Simulation summary

[r²SCAN on HSE06 geometries] AlN, Ge atom occupying an Al lattice site complexed with a Ge atom occupying an Al lattice site, q = -1, S = 1/2, approximate Cs symmetry (remark: this charge is never the stable one): summed spin population Σρ(Al) = 0.12 electrons, summed spin population Σρ(Ge) = 0.37 electrons, summed spin population Σρ(N) = 0.51 electrons
[LAK with a full core hole on r²SCAN geometries] non-crystalline Ga-Zn oxide of metal composition Ga:Zn = 1:2, O atom (of a hydroxyl; neighbours Ga at 1.88 Å (which has 4 O), Zn at 1.98 Å (4 O), Zn at 2.24 Å (5 O); H at 1.003 Å; 1.0 Å from the defect) at interstitial H (charge +1; as a hydroxyl; nearest metals Ga at 2.4 Å, Zn at 2.5 Å, Zn at 2.5 Å, Zn at 2.6 Å and Zn at 2.8 Å), smeared by 1 eV, energy axis anchored to the peak position measured for ZnO (remark: not checked against measurements; a learned potential made the glass; includes a lasting rearrangement of the glass): O K-edge XAS peak cross-section (1st of 2 peaks) = 1.15 Mb, O K-edge XAS intensity at the top of peak 2 of 2 (as a cross section) = 1.79 Mb